First-principles data

Ba2MnTaO6 (I4/mmm, tetragonal) | r²SCAN+U | mean on site force constant (Ba): 119 N/m | mean on site force constant (Mn): 273 N/m | mean on site force constant (Ta): 460 N/m | mean on site force constant (O): 175 N/m
ErRhSn (P-62m) | r²SCAN | mean on site force constant (Er): 102 N/m | mean on site force constant (Rh): 98 N/m | mean on site force constant (Sn): 134 N/m
Cu2InAlTe4 (I-4, tetragonal) | r²SCAN+rVV10 | mean on site force constant (Cu): 66 N/m | mean on site force constant (In): 119 N/m | mean on site force constant (Al): 131 N/m | mean on site force constant (Te): 128 N/m
LaIr2 (Fd-3m, cubic) | r²SCAN | mean on site force constant (La): 100 N/m | mean on site force constant (Ir): 147 N/m